Simulation summary

| compound | space group | method | colour CIELAB (L*) | colour CIELAB (a*) | colour CIELAB (b*) | colour CIELAB (C*) |
|---|---|---|---|---|---|---|
| Ba6Cd2In | Fmmm | r²SCAN | 78 | 2 | 12 | 12 |
| CaAuZn$_{3}$ | No. 63 | r²SCAN | 91 | -1 | 4 | 4 |
| Ca3Pd12Bi | P4/mmm | r²SCAN | 79 | 0.00 | 4 | 4 |
| Pa$_{3}$PuO$_{8}$ | No. 221 | r2SCAN+U | 41 | 3 | 2 | 4 |
| Ca$_{2}$AuZn | No. 11 | r²SCAN | 84 | 5 | 11 | 12 |
| CaCu5-type NdIr$_{5}$ | - | r²SCAN | 85 | -1 | 6 | 6 |
| YAuGa$_{6}$ | No. 123 | r²SCAN | 83 | 1 | -2 | 2 |
| YFe$_{2}$GeSi | No. 107 | r²SCAN | 74 | 2 | 7 | 8 |